{"compound": "Ca6AgAuIn4", "space_group": "I4/mmm", "method": "DFT-PBEsol", "calculated bandgap energy [eV]": 0.00}
{"compound": "PdPbF6", "space_group": "R-3", "system": "+2% biaxial strain in the (0001) plane, other dimensions held", "method": "evGW0@r2SCAN", "calculated bandgap energy [eV]": 5.04}
{"compound": "quaternary Heusler CrFeCoGe", "method": "PBEsol+DMFT", "calculated bandgap energy [eV]": 0.00}
{"compound": "La6Cu2SiGeSe14", "space_group": "P3", "method": "r2SCAN0", "calculated bandgap energy [eV]": 3.38}
{"compound": "Be4IrIn", "space_group": "F-43m", "method": "DFT (LDA)", "calculated bandgap energy [eV]": 0.16}
{"compound": "ordered Cd0.75Zn0.25Se", "space_group": "P3m1", "method": "LMBJ", "calculated bandgap energy [eV]": 2.05}
{"compound": "cadmium selenide", "space_group": "R3m", "system": "on the lattice of CdS", "method": "DD-RSH-CAM", "calculated bandgap energy [eV]": 2.27, "measured": "unstrained CdSe (hexagonal, P63mc): band gap = 1.75 eV"}
{"compound": "GePb3", "space_group": "I-42d", "method": "DFT-HSE06", "calculated bandgap energy [eV]": 0.00}
{"compound": "CsTlI2", "space_group": "R3m", "method": "DFT-PBEsol", "calculated bandgap energy [eV]": 2.78}
{"compound": "B1 barium monoxide", "system": "+1% biaxial strain in the (001) plane, other dimensions held", "method": "DFT-HSE06", "calculated bandgap energy [eV]": 3.28, "measured": "unstrained BaO (Fm-3m): band gap = 4.2 eV (single crystal)"}
{"compound": "NiCu4", "space_group": "I4/m", "system": "+2.4% biaxial strain in the (001) plane, other dimensions held", "method": "DFT-PBEsol", "calculated bandgap energy [eV]": 0.00, "measured": "unstrained Cu0.8Ni0.2 (alloy): band gap = 0 eV (metallic, no gap)"}
{"compound": "rock-salt magnesium selenide", "method": "DFT-HSE06", "calculated bandgap energy [eV]": 2.66, "measured": "MgSe (zincblende, F-43m): band gap = 4.0 eV"}
{"compound": "Cs3SO4F", "space_group": "P-43m", "method": "DFT-HSE06", "calculated bandgap energy [eV]": 6.12}
{"compound": "Ti3LiAl2", "space_group": "Cmmm", "system": "on the lattice of Ti3ZnAl2", "method": "DFT-HSE06", "calculated bandgap energy [eV]": 0.00}
{"compound": "KLaSe2", "space_group": "P-3m1", "method": "DFT-HSE06", "calculated bandgap energy [eV]": 3.09}
{"compound": "Sr2YSbO6", "space_group": "C2/m", "method": "optB88-vdW", "calculated bandgap energy [eV]": 3.25}